Calculated properties

formula & symmetry & system & theory & remark & magnetic moment [μB/atom] \\
\hline
MnFe$_{6}$Ge$_{6}$ & P6/mmm, hexagonal & - & r2SCAN & - & 1.30 \\
Hf$_{2}$Ir$_{2}$CoNiAl$_{2}$ & P-4m2, tetragonal & - & r2SCAN & - & 0.15 \\
CoPtBr$_{6}$ & C2/m, monoclinic & AFM, alternating (010) planes & r2SCAN+rVV10 & - & 0.00 \\
Nb3Mn & P4/nmm & - & HSE12 & not the ground state & 1.00 \\